Crystal, Symmetry, Case, Method, Remark, Engineering strain corresponding to the ideal tensile strength [%]
cubic GaP, F4̄3m, "tensile loading in the [111] direction, uniaxial stress state", r2SCAN, not checked against measurements, 15
tetragonal WSi₂, I4/mmm, "C11b phase, under uniaxial tensile stress along [100]", RPBE, not checked against measurements; in r2SCAN an instability sets in before the peak, 13.8
orthorhombic TiSi₂, Fddd, "C54-type structure, setting with b < a < c, [011] tensile loading, remaining stresses relaxed to zero", r2SCAN, not checked against measurements; in r2SCAN an instability sets in before the peak, 17.5
hexagonal TaN, P6̄m2, "WC-type, uniaxial tension along [21̄1̄0], other stress components relaxed", RPBE, not checked against measurements, 25
hexagonal MoS₂, P6₃/mmc, "2H polytype, [21̄1̄0] uniaxial tension, all other stress components zero", r2SCAN+rVV10, not checked against measurements; the structure may change to another form before the highest stress, 20
SiO2, P3121, "α-quartz structure, in tension along [2-1-13], other stresses relaxed", PBEsol, "not checked against measurements; the indices depend on the axes' setting, which may be turned 180° about c from the usual one; the crystal gives way abruptly", 29.4
Si3N4, P63/m, "β-Si3N4-type structure, in tension along [10-10], other stresses relaxed", r2SCAN, not checked against measurements, 21.6
monoclinic HfO₂, P2₁/c, "baddeleyite lattice, a < b < c, β = 100°, stretched along [100], other σij = 0", RPBE, not checked against measurements; the crystal gives way abruptly, 8.1
NbAl3, I4/mmm, "D022 structure, in tension along [110], other stresses relaxed", PBEsol, not checked against measurements, 20
InAs, F-43m, "in tension along [100], other stresses relaxed", PBEsol, not checked against measurements, 30
cubic SrTiO₃, Pm3̄m, "cubic perovskite structure, in tension along [100], other stresses relaxed", r2SCAN, "not checked against measurements; in r2SCAN the structure is unstable, or nearly so, even before it's strained; earlier instabilities weren't tested", 22.5
Rh, Fm-3m, "in tension along [110], other stresses relaxed", r2SCAN, not checked against measurements, 10
cubic Ir, Fm3̄m, "tensile loading in the [221] direction, uniaxial stress state", RPBE, not checked against measurements; in r2SCAN an instability sets in before the peak, 10
hexagonal C, P6₃/mmc, "graphitic phase, under uniaxial tensile stress along [21̄1̄0]", r2SCAN+rVV10, not checked against measurements, 30
cubic Mo, Im3̄m, "tensile loading in the [111] direction, uniaxial stress state", r2SCAN, not checked against measurements; in r2SCAN an instability sets in before the peak, 25
cubic Ta, Im3̄m, "tensile loading in the [210] direction, uniaxial stress state", PBEsol, not checked against measurements, 17.5